At the r²SCAN level, LiMn4Pt3 (Pmmm) shows a highest magnetic moment on any atom of 3.98 μB, a magnetization of 0.00 T, a magnitude of the spin polarization at the Fermi level of 0.00 % and an energy of the lowest non-ferromagnetic order relative to the ferromagnetic state of -137 meV per magnetic atom. At the r²SCAN level, Co2ZnB (P-6m2) shows a highest magnetic moment on any atom of 1.01 μB, a magnetization of 0.51 T, a magnitude of the spin polarization at the Fermi level of 11 % and an energy of the lowest non-ferromagnetic order relative to the ferromagnetic state of 15 meV per magnetic atom. According to r²SCAN, Pb2RuO4 (P4_2/mbc) has a highest magnetic moment on any atom of 1.10 μB, a magnetization of 0.00 T and an energy of the lowest non-ferromagnetic order relative to the ferromagnetic state of -45 meV per magnetic atom. According to r²SCAN, ErMo3 (P2_1/c) (remark: 4f moments left out) has a highest magnetic moment on any atom of 0.10 μB, a magnetization of 0.00 T and a magnitude of the spin polarization at the Fermi level of 3 %. According to r²SCAN+U, CuOs3O8 (Cmmm) (remark: the magnetic order is undecided) has a highest magnetic moment on any atom of 0.63 μB, a magnetization of 0.10 T and a magnitude of the spin polarization at the Fermi level of 65 %. According to r²SCAN, Fe2Ga2Ge3 (C2/m) has a highest magnetic moment on any atom of 2.77 μB, a magnetization of 0.48 T and a magnitude of the spin polarization at the Fermi level of 33 %. At the r²SCAN+rVV10 level, Co2GaTaS6 (P3m1) (remark: the magnetic order is undecided) shows a highest magnetic moment on any atom of 0.58 μB, a magnetization of 0.03 T, a magnitude of the spin polarization at the Fermi level of 83 % and an energy of the lowest non-ferromagnetic order relative to the ferromagnetic state of 2 meV per magnetic atom. According to r²SCAN, FeNiB (Pnma) has a highest magnetic moment on any atom of 2.64 μB, a magnetization of 1.20 T, a magnitude of the spin polarization at the Fermi level of 45 % and an energy of the lowest non-ferromagnetic order relative to the ferromagnetic state of 120.9 meV per magnetic atom. At the r²SCAN level, GdB2C (R-3m) (remark: the magnetic order is undecided) shows a highest magnetic moment on any atom of 6.95 μB, a magnetization of 0.00 T, a magnitude of the spin polarization at the Fermi level of 0.00 % and an energy of the lowest non-ferromagnetic order relative to the ferromagnetic state of -9 meV per magnetic atom. According to r²SCAN, Y4B (Cmcm) has a highest magnetic moment on any atom of 0.44 μB, a magnetization of 0.17 T, a magnitude of the spin polarization at the Fermi level of 5 % and an energy of the lowest non-ferromagnetic order relative to the ferromagnetic state of 5 meV per magnetic atom. At the r²SCAN level, VWCu2 (Ibam) shows a highest magnetic moment on any atom of 1.37 μB, a magnetization of 0.00 T, a magnitude of the spin polarization at the Fermi level of 0.00 % and an energy of the lowest non-ferromagnetic order relative to the ferromagnetic state of -66 meV per magnetic atom. At the r²SCAN level, MnBe3AlB (R3m) shows a highest magnetic moment on any atom of 1.83 μB, a magnetization of 0.00 T, a magnitude of the spin polarization at the Fermi level of 0.00 % and an energy of the lowest non-ferromagnetic order relative to the ferromagnetic state of -51.1 meV per magnetic atom. According to r²SCAN+rVV10, AlTiS3 (P-1) (remark: the magnetic order is undecided) has a highest magnetic moment on any atom of 0.73 μB, a magnetization of 0.00 T, a magnitude of the spin polarization at the Fermi level of 0.00 % and an energy of the lowest non-ferromagnetic order relative to the ferromagnetic state of -1 meV per magnetic atom. According to r²SCAN, orthorhombic YFeO3 (Pnma) has a highest magnetic moment on any atom of 3.80 μB, a magnetization of 0.00 T and an energy of the lowest non-ferromagnetic order relative to the ferromagnetic state of -279 meV per magnetic atom. Experimentally, YFeO3 (Pnma) has a saturation magnetisation of 0.0105 T (orthoferrite, weak net moment). At the r²SCAN+rVV10 level, Ti2Te3 (Pbcn) shows a highest magnetic moment on any atom of 0.91 μB, a magnetization of 0.18 T, a magnitude of the spin polarization at the Fermi level of 100 % and an energy of the lowest non-ferromagnetic order relative to the ferromagnetic state of 19 meV per magnetic atom. According to r²SCAN+rVV10, chalcopyrite MnSnAs2 has a highest magnetic moment on any atom of 4.10 μB, a magnetization of 0.00 T and an energy of the lowest non-ferromagnetic order relative to the ferromagnetic state of -104 meV per magnetic atom. At the r²SCAN level, Cr2Th3N6 (I4/mmm) shows a highest magnetic moment on any atom of 1.74 μB, a magnetization of 0.00 T, a magnitude of the spin polarization at the Fermi level of 0.00 % and an energy of the lowest non-ferromagnetic order relative to the ferromagnetic state of -97.6 meV per magnetic atom. At the r²SCAN+rVV10 level, Bi2RuO5 (P1) shows a highest magnetic moment on any atom of 0.94 μB, a magnetization of 0.00 T and a magnitude of the spin polarization at the Fermi level of 13 %. At the r²SCAN level, Cd4Fe6Te13 (I-43m) shows a highest magnetic moment on any atom of 3.39 μB, a magnetization of 0.00 T and an energy of the lowest non-ferromagnetic order relative to the ferromagnetic state of -314 meV per magnetic atom. According to r²SCANh, FeMoO3 (C2/m) has a highest magnetic moment on any atom of 3.62 μB and a magnetization of 0.00 T. According to r²SCAN, Zr2FePd (Fm-3m) (remark: the magnetic order is undecided) has a highest magnetic moment on any atom of 2.10 μB, a magnetization of 0.11 T, a magnitude of the spin polarization at the Fermi level of 28 % and an energy of the lowest non-ferromagnetic order relative to the ferromagnetic state of 2 meV per magnetic atom. At the r²SCAN level, Ga2IrO5 (P21/c) (remark: the magnetic order is undecided) shows a highest magnetic moment on any atom of 0.14 μB, a magnetization of 0.04 T, a magnitude of the spin polarization at the Fermi level of 3 % and an energy of the lowest non-ferromagnetic order relative to the ferromagnetic state of 0.0 meV per magnetic atom. At the r²SCAN level, Mn3H2 (Cmcm) shows a highest magnetic moment on any atom of 3.91 μB, a magnetization of 0.62 T, a magnitude of the spin polarization at the Fermi level of 72 % and an energy of the lowest non-ferromagnetic order relative to the ferromagnetic state of -152.3 meV per magnetic atom. At the r²SCAN level, Al3B2 (Pn-3m) shows a highest magnetic moment on any atom of 0.05 μB, a magnetization of 0.03 T and a magnitude of the spin polarization at the Fermi level of 10 %.